* initially clean Au(100) after adsorption of 17.8 S atoms per nm², surface area of 1.34 nm² per cell: rev-vdW-DF2//r²SCAN+rVV10 (remark: a rebuilt layer, which a real surface needn't reach; r2SCAN+rVV10 missed its lab check on level shifts) work function 5.99 eV, change in work function from the unmodified surface 0.68 eV
* Al3Zr [I4/mmm], free-standing 0.62 nm diameter [100] nanowire, D023, Al5Zr2 per 7-atom repeat: RPBE on rescaled r²SCAN geometries (remark: this method missed its lab check on elements' work functions) work function 3.85 eV
* initially clean Rh(111) after adsorption of 24.1 F atoms per nm², surface area of 0.75 nm² per cell: RPBE//r²SCAN+rVV10 (remark: a rebuilt layer, which a real surface needn't reach; r2SCAN+rVV10 missed its lab check on level shifts; r2SCAN+rVV10's magnetism here may be an artefact) work function 7.87 eV, change in work function from the unmodified surface 2.88 eV
* Pt2Si [I4/mmm], free-standing 0.41 nm thick (112) film, 2-layer slab: r2SCAN meta-GGA (remark: this method missed its lab check on elements' work functions) work function 5.46 eV
* adlayer of RuCp on Al/Ru-terminated RuAl(110), in-plane cell area 1.77 nm²: rev-vdW-DF2 work function (3.9 per nm²) 3.62 eV, mean Bader charge per adsorbate (3.9 per nm²) -0.42 e
* restructured form of adsorbate-free C54-TiSi2(001) after adsorbing 23.0 O per nm², surface area of 1.57 nm² per cell: rev-vdW-DF2//r²SCAN+rVV10 (remark: a rebuilt layer, which a real surface needn't reach) work function 4.82 eV, change in work function from the unmodified surface 0.23 eV
* adlayer of CuCp on Al/Cu-terminated θ-CuAl2(101), in-plane cell area 1.41 nm²: rev-vdW-DF2 work function (0.7 per nm²) 4.22 eV, mean Bader charge per adsorbate (0.7 per nm²) -1.33 e, work function (1.4 per nm²) 4.04 eV, mean Bader charge per adsorbate (1.4 per nm²) -1.33 e, work function (3.6 per nm²) 4.38 eV, mean Bader charge per adsorbate (3.6 per nm²) -1.25 e
* initially clean Ru(10-10) after adsorption of 1.1 N atoms per nm², surface area of 0.92 nm² per cell: RPBE//r²SCAN+rVV10 (remark: r2SCAN+rVV10 missed its lab check on level shifts; r2SCAN+rVV10's magnetism here may be an artefact) work function 4.71 eV, change in work function from the unmodified surface 0.15 eV
* CH* on Ir(100), in-plane cell area 1.19 nm²: rev-vdW-DF2 work function (0.8 per nm²) 5.64 eV, mean Bader charge per adsorbate (0.8 per nm²) -0.41 e, work function (3.4 per nm²) 5.17 eV, mean Bader charge per adsorbate (3.4 per nm²) -0.42 e, work function (5.0 per nm²) 4.82 eV, mean Bader charge per adsorbate (5.0 per nm²) -0.42 e
* MoSi2 [I4/mmm], free-standing 2.27 nm thick (110) film, 10-layer slab: r2SCAN meta-GGA (remark: this method missed its lab check on elements' work functions) work function 4.05 eV
* initially clean Nb(110) after adsorption of 9.8 I atoms per nm², surface area of 0.92 nm² per cell: rev-vdW-DF2//r²SCAN+rVV10 (remark: a rebuilt layer, which a real surface needn't reach; r2SCAN+rVV10 missed its lab check on level shifts) work function 5.17 eV, change in work function from the unmodified surface 0.45 eV
* initially bare Co(0001), after adsorbing 1.6 Cl per nm², 0.63 nm² cell: r²SCAN+rVV10 (remark: this method missed its lab check on level shifts) work function 5.05 eV, change in work function from the unmodified surface -0.02 eV
* PtAl2 [Fm-3m], free-standing 1.46 nm diameter [110] nanowire, 41-atom Al27Pt14 repeat unit: r2SCAN meta-GGA (remark: this method missed its lab check on elements' work functions) work function 4.27 eV
* ScAl [Pm-3m], free-standing 1.07 nm thick (111) film, 11-atomic-layer slab with two Al-terminated surfaces: PBEsol on rescaled r²SCAN geometries (remark: this method missed its lab check on elements' work functions) work function 4.57 eV
* Ta2Si [I4/mcm], free-standing 0.63 nm diameter [100] nanowire, 12-atom Ta8Si4 repeat unit: r2SCAN meta-GGA (remark: this method missed its lab check on elements' work functions; magnetic here, unlike the bulk, perhaps spuriously) work function 3.90 eV
* Si–Co–Si-terminated CoSi2(111) dosed from the pristine state to 16.4 adsorbed N per nm², surface area of 1.10 nm² per cell: r²SCAN+rVV10 (remark: a rebuilt layer, which a real surface needn't reach; r2SCAN+rVV10's magnetism here may be an artefact) work function 4.64 eV, change in work function from the unmodified surface -0.69 eV
* W(110) with 14.2 Cl atoms per nm² coadsorbed with a pre-existing (2×1) half monolayer of O in three-fold hollow sites, surface area of 1.13 nm² per cell: RPBE//r²SCAN+rVV10 (remark: a rebuilt layer, which a real surface needn't reach; r2SCAN+rVV10 missed its lab check on level shifts) work function 5.44 eV, change in work function from the unmodified surface 0.60 eV
* adlayer of NH on the Al-terminated (10-11) surface of Ni2Al3, in-plane cell area 1.21 nm²: rev-vdW-DF2 (remark: the surface itself rearranges) work function (12.4 per nm²) 2.93 eV, mean Bader charge per adsorbate (12.4 per nm²) -1.65 e, work function (13.2 per nm²) 2.99 eV, mean Bader charge per adsorbate (13.2 per nm²) -1.60 e
* adlayer of hfac on Al/Cu-terminated η2-CuAl(001) (axes b < c < a), 1.48 nm² cell, hfac: hexafluoroacetylacetonate: rev-vdW-DF2 (remark: at best metastable in rev-vdW-DF2; a forced packing, past saturation) work function (3.4 per nm²) 4.98 eV, mean Bader charge per adsorbate (3.4 per nm²) -1.30 e
* TaN [Fm-3m], free-standing 1.02 nm diameter [110] nanowire, 24-atom Ta12N12 repeat unit: r2SCAN meta-GGA (remark: this method missed its lab check on elements' work functions; magnetic here, unlike the bulk, perhaps spuriously) work function 4.11 eV
* Pd2Al3 [P-3m1], free-standing 0.74 nm diameter [10-10] nanowire, 20 atoms per repeat, as Al12Pd8: PBEsol on rescaled r²SCAN geometries (remark: this method missed its lab check on elements' work functions; partly reconstructed from the ideal cut; a lower structure may have been missed) work function 4.38 eV
* Cu3Al [Pmmn], free-standing 0.94 nm diameter [100] nanowire, with the a axis shorter than b, 24 atoms per repeat, as Al6Cu18: r2SCAN meta-GGA (remark: this method missed its lab check on elements' work functions) work function 4.46 eV
* an adlayer of MoCp on Si-terminated Mo5Si3(110), 1.68 nm² cell: rev-vdW-DF2 (remark: a forced packing, past saturation) work function (6.0 per nm²) 4.19 eV, mean Bader charge per adsorbate (6.0 per nm²) 0.08 e
* an adlayer of Me-amd on Al-terminated NiAl(100), 1.0 nm² cell, Me-amd: N,N'-dimethylacetamidinate: rev-vdW-DF2 work function (1.0 per nm²) 3.09 eV, mean Bader charge per adsorbate (1.0 per nm²) -1.00 e, work function (2.0 per nm²) 2.42 eV, mean Bader charge per adsorbate (2.0 per nm²) -1.03 e, work function (3.0 per nm²) 1.94 eV, mean Bader charge per adsorbate (3.0 per nm²) -1.04 e